PBEsol predicts that Rb2K2ZnP2 [R3m] has an effective mass of electrons of 0.27 m_e. rVV10 gives a sheet of Sn3Pt2S10 [C2/m] (2 layers) (remark: doubtful) an effective mass of electrons of 0.51 m_e. r²SCAN predicts that Mg2Cd2HgS5 [No. 8] has an effective mass of electrons of 0.21 m_e. MVS gives a sheet of LiO2Cl [P42/ncm] (1 layer) an effective mass of electrons of 1.24 m_e. HLE16 predicts that MgZnPbMnO6 [R3] has an effective mass of electrons of 1.83 m_e. GAM gives Cd3Zn2Te5 [No. 8] an effective mass of electrons of 0.05 m_e. SOGGA predicts that Rb2SrCr2O8 [R-3m] has an effective mass of electrons of 2.62 m_e. LDA predicts that In2SSe2 [C2/m] has an effective mass of electrons of 0.12 m_e. OFR2 gives Hf5SSe9 [Cm] (remark: doubtful) an effective mass of electrons of 0.51 m_e. r²SCAN gives ZnSiO3 [R3c] an effective mass of electrons of 0.34 m_e. LDA predicts that InSeF [No. 12] has an effective mass of electrons of 0.20 m_e. r2SCAN+D3(BJ) gives Ga4Ge4Te3S [Pm] an effective mass of electrons of 0.17 m_e. mBEEF gives CdI2 [P-3m1] an effective mass of electrons of 0.67 m_e. PBEsol predicts that Sr6ZrO8 [Fm-3m] has an effective mass of electrons of 0.65 m_e. v2-sregTM gives K2Cu2SiC3 [No. 107] an effective mass of electrons of 0.48 m_e. vdW-DF-cx gives CaSbO4 [P-1] an effective mass of electrons of 0.83 m_e. EV93 gives Nb2CoIrPb2 [No. 115] an effective mass of electrons of 0.32 m_e. r2SCAN+rVV10 predicts that Be3HgS4 [P-43m] has an effective mass of electrons of 0.22 m_e. LDA gives an atomically thin sheet of Ga2SeS [No. 6] (1 layer) an effective mass of electrons of 0.19 m_e. PBEsol predicts that Mg2Zn3S2O3 [No. 1] has an effective mass of electrons of 0.21 m_e. r²SCAN predicts that CdHgZn2Te4 [No. 8] has an effective mass of electrons of 0.08 m_e. PBEsol predicts that Be4Si3CN8 [C2] has an effective mass of electrons of 0.38 m_e. LDA gives YSiGeTaO8 [No. 119] an effective mass of electrons of 1.63 m_e. r2SCAN+D3(BJ) predicts that an atomically thin sheet of BiSb3SeTe5 [No. 8] (1 layer) has an effective mass of electrons of 0.12 m_e.